Calculated properties

With HISS, we obtain for the (110) facet of La2 O7 Si2 [C2/m] (5.7 Å thick) a CBM depth below vacuum of 1.18 eV.

With r2SCAN meta-GGA, we obtain for the (001) facet of B1 Cs1 H4 [F-43m] (14.4 Å thick) a CBM depth below vacuum of 0.74 eV.

With r2SCAN meta-GGA, we obtain for a neutral P vacancy in GaB4P4Sb [I-4] (30-atom cell, from the pure elements) a defect formation enthalpy ΔH_f of 4.60 eV.

With DFT (PBEsol), we obtain for C1 N1 Nb1 W1 [Cm] a density of states N(E) averaged over approximately E_F ± 0.4 eV of 0.188 states/eV per atom.

With BEEF-vdW, we obtain for a neutral Ir-on-Zn antisite defect (Ir_Zn) in B2 Ir5 Mg2 Zn1 [P4/mbm] (simulation box of 40 atoms) a density of states N(E) averaged over approximately E_F ± 0.4 eV of 0.410 states/eV per atom.

Calculations on Ba6GaSb2 [P-62m] with PET-MAD-S 1.6 (machine-learned potential) yield a mean atomic volume of 42.1 Å³/atom.

With rVV10, we obtain for a sheet of S1 Ta2 [P4/nmm] (2L) a density of states N(E) averaged over approximately E_F ± 0.2 eV of 0.639 states/eV per atom.

With r2SCAN meta-GGA, we obtain for the neutral Pt vacancy (V_Pt) (site 3 of 3) in Al3 Ca2 Mg1 Pt4 [P-4m2] (simulation box of 40 atoms) a mean outward relaxation of the nearest neighbours around the defect of 0.018 Å and a largest displacement of a host atom of 0.225 Å.

With DFT-LDA, we obtain for Y2Ag2Mg2Ga [Cm] (remark: doubtful: it includes the strain energy of another functional's geometry) an E_form of -0.33 eV atom⁻¹.

With r2SCAN meta-GGA, we obtain for Au1 Ir2 Lu1 Mg3 Y2 [Amm2] a mean atomic volume of 20.7 Å³/atom.

Calculations on PtAlIn3Ga [I212121] with DFT (PBEsol) yield an E_form of -0.26 eV atom⁻¹.

With r2SCAN meta-GGA, we obtain for the (10-10) facet of NiAs-type NbS (16.9 Å thick) an E_vac − E_F of 4.06 eV.

With r²SCAN0, we obtain for double perovskite Cs2NaCeCl6 a calculated energy gap between occupied and unoccupied states of 5.978 eV and a highest spin moment of any atom of 0.984 μB.

With HSE06 hybrid DFT, we obtain for the (101) facet of Mo4 Nb5 Ru1 [P4/mmm] (12.5 Å thick) a calculated band-gap energy of 0.00 eV.

With DFT (PBEsol), we obtain for Ca3 Mg3 Ni4 O12 [Cmmm] a mean atomic volume of 10.8 Å³/atom.

With SOGGA11, we obtain for a neutral O interstitial in Y10Sn3As3 [P-62m] (32-atom cell, from the pure elements) (remark: doubtful: it includes the strain energy of another functional's geometry) a defect formation enthalpy ΔH_f of -4.71 eV.

Calculations on the neutral In vacancy (V_In) (site 3 of 3) in Al1 In6 P7 [Cm] (relative to the pure elements, supercell of 28 atoms) with r²SCAN+rVV10 (remark: doubtful: it includes the strain energy of another functional's geometry) yield a defect formation enthalpy ΔH_f of 4.89 eV.

With HISS, we obtain for AcCN2F [P21/m] a calculated band-gap energy of 5.23 eV.

With DFT (PBEsol), we obtain for a neutral Cu interstitial (Cu_i) in Ag2 Cu1 Ni1 O4 [P2/m] (relative to the pure elements, supercell of 32 atoms) (remark: doubtful: this method may have relaxed the cell to another structure than the given one) a defect formation enthalpy ΔH_f of 0.67 eV.

With r2SCAN meta-GGA, we obtain for Zr at the Y position (Zr_Y) (site 1 of 3) in Ag1 Y5 [P4/mmm] (1 in every 20 substituted) a lattice parameter along the a axis of 3.565 Å, a length of lattice vector c of 14.05 Å, an average distance from the impurity site to the 12 nearest atoms of 3.504 Å and a relative change in volume per atom of -1.771 %.

With SOGGA, we obtain for the (110) facet of Al3 Cu4 W1 [P4/mmm] (9.7 Å thick) (remark: doubtful) a density of states N(E) averaged over approximately E_F ± 0.2 eV of 0.286 states/eV per atom.

With SevenNet-l3i5 (machine-learned potential), we obtain for As3 Nb2 P3 Ta3 V1 [C2] an E_form of -0.72 eV atom⁻¹.

With PET-OMAD-S (machine-learned potential), we obtain for the (001) surface of HfPdSi [Pnma] (15.1 Å film) a specific surface energy of 2.36 J/m2.

Calculations on a (111) film of Cu2P (about 12 Å thick) with HISS+SOC yield an E_vac − E_F of 5.12 eV.

With rMS-RPBEl, we obtain for Ge2 In1 Na1 O6 [C2/c] a calculated widest band gap in the vicinity of the Fermi level of 3.021 eV and a calculated energy gap between occupied and unoccupied states of 3.021 eV.

Calculations on Pb at the vanadium position (Pb_V) (14-fold site) in Nb1 Si6 Ta3 V6 [Amm2] (16.7% Pb substitution) with r2SCAN meta-GGA yield a lattice parameter along the a axis of 4.942 Å, a unit-cell parameter b of 12.77 Å, a length of lattice vector c of 7.477 Å, an average distance from the impurity site to the 14 nearest atoms of 3.018 Å and a relative change in volume per atom of 5.084 %.

Calculations on the (11-20) facet of Co1 Cu1 Ru2 [P-6m2] (5.2 Å thick) with HSE06 hybrid DFT yield an E_vac − E_F of 4.44 eV.

Calculations on the (100) facet of Ba1 Ca1 Sb1 [P4/nmm] (4.9 Å thick) with HSE06 hybrid DFT yield a density of states N(E) averaged over approximately E_F ± 0.2 eV of 1.249 states/eV per atom.

Calculations on C2 Fe1 Sc1 [P4/nmm] with DFT (PBEsol) yield a lattice parameter along the a axis of 3.309 Å and a length of lattice vector c of 7.240 Å.

Calculations on Ni at the Co position (Ni_Co) in Heusler FeCo2Ga (1 in every 16 substituted) with SOGGA yield a density of states N(E) averaged over approximately E_F ± 0.4 eV of 0.583 states/eV per atom, a spin polarization near the Fermi level of -30.72 %, a cell spin magnetic moment of 40.44 μB and a highest spin moment of any atom of 2.747 μB.

Calculations on a neutral As vacancy (site 3 of 3) in Al7P2As3Sb2 [R3m] (56-atom cell) with HSE06 hybrid DFT (remark: doubtful) yield a cell spin magnetic moment of 0.500 μB and a highest spin moment of any atom of 0.024 μB.

With HISS, we obtain for a (110) film of Ga1 Ni1 Sc2 (about 9 Å thick, orientation given in the ordered crystal's axes, with palladium in place of the outermost nickel) a calculated band-gap energy of 0.00 eV.